formula & space group & system & functional & remark & result \\
\hline
Al$_9$Nb$_2$Ta(001) surface & Immm, orthorhombic & thickness t = 17.2 Å & DFT-LDA & - & density of states within about 0.2 eV of the Fermi level 0.346 states/eV per atom \\
Pb4SnS3Te2 & I4mm & - & r2SCAN meta-GGA & - & volume 29.6 Å³ per atom \\
GaAl2N3 & Cm & - & DFT (PBEsol) & - & lattice constant a 16.28 Å; lattice constant b 3.135 Å; lattice constant c 5.061 Å \\
Mo$_3$WS$_4$Se$_4$ & P3m1, trigonal & neutral S-site vacancy (site 2 of 4), 36-atom supercell, elemental reference states & r²SCAN+D3(BJ) & - & formation energy 3.47 eV \\
Ni$_2$GeSi(100) surface & Pmn2$_1$, orthorhombic & thickness t = 5.0 Å & DFT (PBEsol) & - & density of states within about 0.2 eV of the Fermi level 0.442 states/eV per atom \\
MgAl2S4 & Pnma & neutral Al-on-Mg antisite, 28-atom cell, from the pure elements & DFT (PBEsol) & - & formation energy 2.30 eV \\
InAlAsBi & Pmm2 & - & PET-OMat-S (machine-learned potential) & - & volume 31.3 Å³ per atom \\
SrF$_2$ (strontium difluoride) & I4/mmm, tetragonal & neutral Sr-site vacancy, biaxial ε$_∥$ = -2.25% on (001), 24 atoms/cell & PBEsol+D3(BJ) & - & net spin moment of the cell 2 μB; largest spin moment on one atom 0.177 μB \\
NbHf$_5$C$_6$ & C2/m, monoclinic & - & MACE-MPA-0 (machine-learned potential) & - & volume 12.4 Å³ per atom \\
SnSi3CGe3 & Amm2 & - & DFT (PBEsol) & - & formation energy 0.21 eV per atom \\
HfTiO$_4$ (hafnium titanate) & C2, monoclinic & (100) facet, thickness t = 9.7 Å & HSEsol & - & calculated smallest direct gap 4.592 eV \\
Sn$_4$Si$_3$Ge & Cm, monoclinic & - & PET-OMat-S (machine-learned potential) & - & shear modulus (Hill average) 32.38 GPa; Young's modulus (Hill average) 80.00 GPa; highest zone-centre vibration of the computed cell 406.7 cm⁻¹; energy of mixing from SnGe and SnSi in the Imm2 structure 2.855 meV/atom; Poisson's ratio (Hill average) 0.235; Vickers hardness (empirical estimate) 4.889 GPa \\
Hf$_2$SSe$_2$Te & P3m1, trigonal & - & PBE+D3(BJ) & doubtful & density of states within about 0.4 eV of the Fermi level 0.191 states/eV per atom \\
Hg$_2$CdS$_3$ & P3m1, trigonal & - & DFT (PBE) & - & calculated gap between filled and empty levels 0.000 eV \\
PtHfSe$_4$ & - & sheet & HSE06 hybrid DFT & - & calculated band gap 1.28 eV \\
GaSe (gallium(II) selenide) & P6$_3$/mmc, hexagonal & (10$\bar{1}$0) facet, thickness t = 9.8 Å & DFT (PBE) & - & surface energy 0.27 J/m² \\
Al$_3$Ga$_2$(010) surface & C2/m, monoclinic & thickness t = 7.4 Å & r2SCAN meta-GGA & doubtful & density of states within about 0.2 eV of the Fermi level 0.319 states/eV per atom \\
CrTiB$_4$ & P6/mmm, hexagonal & Hf-for-Ti substitution, substituted fraction x = 1/4 & DFT (PBEsol) & - & density of states within about 0.4 eV of the Fermi level 0.490 states/eV per atom; spin polarisation near the Fermi level 38.19 %; net spin moment of the cell 4.612 μB; largest spin moment on one atom 1.170 μB \\
SrAgAs & P63/mmc & (11-20) surface, 4.4 Å film & DFT (PBE) & - & electron affinity 3.13 eV \\
Sb2SeTe2 & C2/m & Bi substituting for Te (6-fold site), 1 in 12 & PET-OMAD-S+D3(BJ) (machine-learned potential) & - & substitution energy 0.78 eV \\
Te$_8$S(100) surface & C2, monoclinic & thickness t = 14.7 Å & DFT (PBE) & doubtful: it includes the strain energy of another functional's geometry & surface energy 0.19 J/m² \\
L10 PtPd & P4/mmm, tetragonal & - & DFT (PBEsol) & - & density of states within about 0.2 eV of the Fermi level 1.887 states/eV per atom; mean Fermi velocity 3.265 10⁵ m/s \\
Co2SbAsS2 & P21 & (001) surface, 11.5 Å film & DFT (PBE) & - & electron affinity 4.56 eV \\
Sc$_2$O$_3$ (scandium(III) oxide) & R$\bar{3}$c, rhombohedral & (0001) facet, thickness t = 9.6 Å & MACE-MPA-0 (machine-learned potential) & - & surface energy 1.34 J/m² \\